compound	space group	case	theory	remark	result
cubic cesium lead trifluoride	Pm-3m, #221	-	HSE06@PBE	-	computed Eg (direct) 3.665 eV
ordered Ba0.5Sr0.5TiO3	P4/mmm, #123	-	DFT-PBEsol	-	length of lattice vector a 3.937 angstrom; cell parameter along the c axis 7.869 angstrom; D_calc 5.674 g/cc; average nearest-neighbor distance 2.119 angstrom; shortest center-to-vertex distance in the Sr coordination polyhedron 2.737 angstrom; maximum first-shell Sr–neighbour separation r_max 2.784 angstrom
CrPb	P63/mmc, #194	on the lattice of CrSb	DFT-PBE	-	average nearest-neighbor distance 2.743 angstrom; mean bond length between the Pb site and its 6 nearest neighbours 2.743 angstrom
InB3N2P2	Cm, #8	-	revPBE+D3(BJ)	doubtful: it includes the strain energy of another functional's geometry	formation enthalpy -0.07 eV/atom
Fe3Pt3Pd2Ni4	Pmm2, #25	+3.38% shear strain between [010] and [100]	DFT-PBE	-	DOS near EF (about ±0.4 eV) 0.970 states/eV per atom; spin polarization near the Fermi level -51.89 %; largest atomic spin magnetic moment 3.156 μ_B; elastic strain energy 5.268 meV per atom; shearing stress 3.748 GPa
MgSnGe2O7	C2, #5	-	DFT-r2SCAN	-	volume per atom 12.2 A^3/atom
ZrCl4 (zirconium(IV) chloride)	P2/c, #13	-	PBE+D3(BJ)	-	computed band gap 3.59 eV
ZrGe3O8	C222	+1% biaxial strain in the (001) plane	DFT-PBE	-	length of lattice vector a 5.451 angstrom; length of lattice vector b 9.804 angstrom; cell parameter along the c axis 5.359 angstrom; D_calc 5.069 g/cc; average nearest-neighbor distance 1.935 angstrom; shortest center-to-vertex distance in the Ge coordination polyhedron 1.900 angstrom
SnPb	Fm-3m, #225	-	r2SCAN+rVV10	-	formation enthalpy 0.15 eV/atom
Mn3Co2O5	R-3m, #166	-2.25% biaxial strain in the (11-20) plane	CHGNet 0.3.0 (machine-learned potential)	-	volume per atom 10.5 A^3/atom
PbSb2S2Te2	R-3m, #166	-	DFT (LDA)	-	Hill-averaged shear modulus GH 28.80 GPa; polycrystalline Young's modulus (Hill) 72.42 GPa; c11 99.07 GPa; c12 27.13 GPa; c13 34.88 GPa; c33 63.11 GPa
ScGa5N6	P3m1, #156	-	DFT-PBE	-	mh* (harmonic average over directions) 0.531 m_e
Nb2SiN	P4/mmm	+1.5% shear strain between [110] and [001]	DFT-r2SCAN	-	average nearest-neighbor distance 2.390 angstrom; shortest center-to-vertex distance in the Si coordination polyhedron 2.390 angstrom; maximum first-shell Si–neighbour separation r_max 2.430 angstrom
Ge2SiN4	Cc	-2% uniaxial strain along [010]	DFT-PBEsol	-	wavenumber of the lowest-lying optical phonon at the Brillouin zone centre (negative if imaginary) 161.3 cm⁻¹; direction-averaged optical dielectric constant 5.384; orientationally averaged refractive index in the long-wavelength limit 2.320
ordered Sc0.5Ga0.5N	P3m1, #156	+4.5% biaxial strain in the (11-20) plane, other dimensions held	DFT-PBEsol	-	wavenumber of the lowest-lying optical phonon at the Brillouin zone centre (negative if imaginary) 142.0 cm⁻¹; direction-averaged optical dielectric constant 6.902; orientationally averaged refractive index in the long-wavelength limit 2.627
GeCSi2O8	C2, #5	-	DFT-r2SCAN	-	formation enthalpy -2.16 eV/atom
KLaSn2O6	P4/mmm, #123	+1.5% uniaxial strain along [001]	PBE+D3(BJ)	-	electron effective mass m* 0.19 m_e
PbSn4S2Te3	I4mm	-	PET-MAD-S 1.6 (machine-learned potential)	-	wavenumber of the lowest-lying optical phonon at the Brillouin zone centre (negative if imaginary) -117.1 cm⁻¹
InB2N3	Fmm2, #42	-	rVV10	-	mh* (harmonic average over directions) 1.129 m_e
NbTi3Se8	P-4m2	at 1 GPa	DFT-PBEsol	-	magnetic moment per atom 0.09 Bohr magnetons per atom
Cu2PbGeS4	I-4	-	DFT-PBEsol	-	mh* (harmonic average over directions) 0.820 m_e
Cs2LiInBr6	P4/mmm, #123	P4/mmm order with 67% unlike pairs	DFT-PBE	-	E − E(Fm-3m ordering) 20.63 meV per atom
HfV3Si4	Pmm2	-	DFT-PBE	-	volume per atom 14.4 A^3/atom
Co7GeSi	P3m1, #156	at 9 GPa	WC	-	magnetic moment per atom 0.93 Bohr magnetons per atom